Ni-Cu-Al compound NiCuAl2 (P4/mmm), (110) surface, 8.2 Å thick film by WC -> N(E) within ~0.2 eV of E_F 0.365 states/eV per atom
AuCu3-type YSn3 (111) surface, 10.7 Å thick film by PW91 (remark: doubtful) -> N(E) within ~0.2 eV of E_F 0.461 states/eV per atom
Pd3PtTe4 (P-3m1), (10-10) surface, 10.8 Å film by LDA (remark: doubtful) -> N(E) within ~0.2 eV of E_F 0.505 states/eV per atom
C54 TiSi2 (100) surface (Fddd), 4.8 Å thick film by LDA -> N(E) within ~0.2 eV of E_F 0.642 states/eV per atom
ZrWC2 (zirconium tungsten carbide) (P-6m2), (11-20) surface, 9.1 Å thick film by GGA-PBE -> N(E) within ~0.2 eV of E_F 0.606 states/eV per atom
Ge3C (R3m) by GGA-PBEsol -> N(E) within ~0.2 eV of E_F 0.153 states/eV per atom, Fermi velocity averaged over the Fermi surface 4.446 10⁵ m/s
Nb2V2CN3 (Imm2) by GGA-PBEsol -> N(E) within ~0.2 eV of E_F 0.495 states/eV per atom
Ni2GeSi (010) surface (P2_1/m), 6.8 Å thick film by r²SCAN -> N(E) within ~0.2 eV of E_F 0.415 states/eV per atom